DFT results

- cubic double perovskite Ba2YMoO6 (110) surface, 5.9 Å film: BEEF-vdW work function 3.35 eV
- Ta2Nb2CN3 in P-3m1, (11-20) surface, 7.7 Å film: TASK work function 3.41 eV
- Cl6 Rb2 Ta1 (111) surface in Fm-3m, No. 225, 11.5 Å film: PBEsol work function 3.39 eV
- HfVSe3Te in Cm, sheet, 2 layers: r²SCAN+D3(BJ) (remark: doubtful) work function 5.47 eV